Calculated properties

- monoclinic CeHf3Si4 in Pm: WC calculated band gap 0.0 eV
- monoclinic PtNiGeSi in P21/m, +3% uniaxial strain parallel to [010]: DFT (PBEsol) volume 14 Å³ per atom
- monoclinic Ni4GeSi3 in P21: DFT (PBE) formation energy -0.3 eV per atom
- PtNi3Si4 in R3: PET-OMAD-S (machine-learned potential) volume 12 Å³ per atom
- rhombohedral K2ReCl3Br3 in R3m, [0001], [1-100] shear strain component = +3%: DFT (PBEsol) largest spin moment on one atom 2.324 μB
- alpha-Ti, (0001) in-plane biaxial strain of +1.5%: DFT (PBE) strain normal to the (0001) plane -1.257 %
- orthorhombic NbMo3Se8 in Pmm2: PBE+D3(BJ) formation energy -0.7 eV per atom
- SnSiO4 in P2, -2% uniaxial strain along [010]: r2SCAN meta-GGA lattice constant a 5.774 Å, lattice constant b 5.158 Å, lattice constant c 8.413 Å, density 4.232 g/cm³, mean distance to the nearest neighbour 1.713 Å, shortest distance from Si to its first shell of neighbours 1.616 Å
- trigonal Pb2CGe in P3m1: revPBE volume 27 Å³ per atom
- rhombohedral Pb2ZrNbO6 in R3m: DFT (PBE) density of states within about 0.2 eV of the Fermi level 0.397 states/eV per atom
- HfVSe4 in P4/mmm: DFT (PBE) formation energy -0.7 eV per atom
- CoCu2 in I4/mmm, +2% biaxial strain in the (110) plane: vdW-DF-cx net magnetic moment 0.5 μB per atom
- rhombohedral Na2Cl3 in R-3c: DFT (PBEsol) formation energy -1.4 eV per atom
- monoclinic Pt2S2SeTe in Cm: PBE+D3(BJ) shortest distance from S to its first shell of neighbours 2.389 Å, longest distance from S to its first shell of neighbours 2.488 Å
- α-PbO2-type GeO2 in Pbcn: HSE06@PBE calculated smallest direct gap 3.626 eV [experimental value: GeO2 (rutile, P42/mnm): band gap 4.68 eV]
- monoclinic Li5TaO5 in C2/m, +1.6% uniaxial strain parallel to [100]: rSCAN (remark: doubtful) hole mass (harmonic mean over directions) 1.836 m_e
- tetragonal Co3Pt3PdZn in P4mm: DFT (PBEsol) density of states within about 0.2 eV of the Fermi level 1.010 states/eV per atom, spin polarisation near the Fermi level -63.59 %, largest spin moment on one atom 1.883 μB
- trigonal InGaNSb in P3m1, (0001) in-plane biaxial strain of -1%: DFT (PBEsol) density of states within about 0.2 eV of the Fermi level 0.229 states/eV per atom, mean in-plane stress, positive in tension -1.263 GPa
- orthorhombic WMo2 in Fmmm, [100], [001] shear strain component = +2.4%: EAM (force field) energy relative to the unstrained cell 3.573 meV/atom, shear stress 3.034 GPa
- tetragonal MnFePdCo in P4mm: PET-OMat-S (machine-learned potential) formation energy -0.1 eV per atom
- monoclinic Y2TaNbO8 in C2, (010) in-plane biaxial strain of +1.2%: DFT (PBEsol) volume 12 Å³ per atom
- tetragonal MoVB2 in I41md: MACE-MPA-0 (machine-learned potential) bulk modulus 291 GPa
- cubic Ba2ZrSnO6 in Fm-3m, pressure: 6 GPa: MACE-MPA-0 (machine-learned potential) volume 14 Å³ per atom
- rhombohedral Cs2Mn3ZrF12 in R-3m: r2SCAN meta-GGA net magnetic moment 0.3 μB per atom
- CaF2 in P42/mnm, +2.4% biaxial strain in the (001) plane: DFT (PBE) strain normal to the (001) plane -1.588 %
- monoclinic Si3Ge7 in Cm: HSE03 calculated band gap 0.9 eV
- In2Ga3N5 in R3m, +1.5% shear strain between [1-100] and [11-20]: DFT (PBEsol) energy relative to the unstrained cell 0.844 meV/atom, shear stress 1.287 GPa
- HfZrSe4, isolated sheet: DFT (PBE) lowest optical phonon at the zone centre (negative if imaginary) 57.00 cm⁻¹
- hexagonal Hf2N2S in P63/mmc: revPBE hole mass (harmonic mean over directions) 0.426 m_e
- trigonal ZrSiC2 in P3m1, P3m1 ordering, 25% unlike pairs: DFT (PBEsol) formation energy 0.0 eV per atom
- rhombohedral Mg2GeHgO4 in R3m: DFT (PBE) density 5.600 g/cm³, mean distance to the nearest neighbour 2.086 Å, lattice constant a 3.118 Å, lattice constant c 40.77 Å, mean distance from the Hg site to its 6 nearest neighbours 2.998 Å
- orthorhombic Ba2ZrTiO6 in Pmm2, (001) in-plane biaxial strain of -1.5%: AM05 (remark: doubtful: it includes the strain energy of another functional's geometry) energy relative to the unstrained cell -1.813 meV/atom